Simulation summary

Formula & Symmetry & Case & Theory & Remark & Formation enthalpy [eV] \\
\hline
MgCd2ZnO4 & Pm & neutral antisite Zn on the Cd sublattice (Zn_Cd) (site 1 of 2), relative to the pure elements, supercell of 32 atoms & revPBE & doubtful: it includes the strain energy of another functional's geometry & -1.1 \\
3R graphite (carbon) & - & neutral O interstitial (O_i), relative to the pure elements, supercell of 32 atoms & LDA & doubtful: it includes the strain energy of another functional's geometry & 1.9 \\
A15 Nb3Pt & Pm-3n & neutral Pt monovacancy (V_Pt), Nb-rich environment, 32 atoms per supercell & PBEsol & - & 3.2 \\
YAlSi & Cmcm & neutral antisite Al on the Y sublattice (Al_Y), relative to the pure elements, supercell of 36 atoms & MS2 & doubtful: it includes the strain energy of another functional's geometry & 3.2 \\
TaNbCN & P3m1 & neutral N-on-C antisite, 36-atom cell, from the pure elements & MACE-MPA-0 (machine-learned potential) & - & -1.6 \\
magnesia & Fm-3m & neutral O monovacancy (V_O), Mg-rich environment, 54 atoms per supercell & PBE & doubtful: it includes the strain energy of another functional's geometry & 1.6 \\
Fe4Co3Pd & Im-3m & neutral antisite Co on the Pd sublattice (Co_Pd), relative to the pure elements, supercell of 32 atoms & SevenNet-l3i5 (machine-learned potential) & - & -0.9 \\
Nb2W3 & Fmmm & neutral W vacancy (14-fold site), 35-atom cell, Nb-rich & PBE & - & 3.9 \\
C15 HfW2 & - & neutral W monovacancy (V_W), Hf-rich environment, 24 atoms per supercell & r2SCAN & doubtful: it includes the strain energy of another functional's geometry & 4.1 \\
NbSi3C4 & P3m1 & neutral Li interstitial (Li_i), relative to the pure elements, supercell of 32 atoms & PBEsol & - & 0.7 \\
LuNi4Sn & F-43m & neutral Sn monovacancy (V_Sn), relative to the pure elements, supercell of 24 atoms & PET-OMat-S (machine-learned potential) & - & 1.5 \\
HfSSe & P3m1 & neutral S monovacancy (V_S) (site 1 of 4), relative to the pure elements, supercell of 36 atoms & PBE+D3(BJ) & - & 4.1 \\
A15 Mo3Pt & Pm-3n & neutral Mo vacancy, 32-atom cell, Pt-rich & SCAN & doubtful: it includes the strain energy of another functional's geometry & 2.0 \\
Al3PAs2 & I-4m2 & neutral As monovacancy (V_As), relative to the pure elements, supercell of 54 atoms & RPBE & doubtful: it includes the strain energy of another functional's geometry & 3.6 \\
Hf2Zr3TiN6 & P3m1 & neutral Hf monovacancy (V_Hf) (site 2 of 2), relative to the pure elements, supercell of 48 atoms & MACE-MPA-0 (machine-learned potential) & - & 3.0 \\
Zn6S2Se3Te & P3m1 & neutral Se-on-S antisite (site 2 of 2), 36-atom cell, from the pure elements & r2SCAN & - & 0.2 \\
SnGeSb4Te8 & P-1 & neutral antisite Sb on the Te sublattice (Sb_Te) (site 1 of 4), relative to the pure elements, supercell of 28 atoms & MACE-MPA-0 (machine-learned potential) & - & -0.1 \\
hexagonal rhenium diboride & P63/mmc & neutral H interstitial (H_i), Re-rich environment, 24 atoms per supercell & LDA & doubtful: it includes the strain energy of another functional's geometry & 0.6 \\
AlIn3P4 & P-43m & neutral antisite In on the Al sublattice (In_Al), relative to the pure elements, supercell of 32 atoms & r2SCAN & - & 0.7 \\
MgZnGa4O8 & F-43m & neutral Ga monovacancy (V_Ga), relative to the pure elements, supercell of 28 atoms & SevenNet-0 (machine-learned potential) & - & 8.8 \\
Ge3As4 & P-43m & neutral Ge monovacancy (V_Ge), Ge-rich environment, 28 atoms per supercell & PBE & - & 0.6 \\
CdZn4O5 & Cm & neutral O vacancy (site 2 of 5), 30-atom cell, from the pure elements & r2SCAN & doubtful: it includes the strain energy of another functional's geometry & 4.0 \\
theta-Al2O3 & C2/m & neutral O vacancy (site 2 of 3), 30-atom cell, O-rich & PBEsol & - & 6.3 \\
B27 titanium monosilicide & - & neutral Si monovacancy (V_Si), Si-rich environment, 32 atoms per supercell & SevenNet-0 (machine-learned potential) & - & 1.8 \\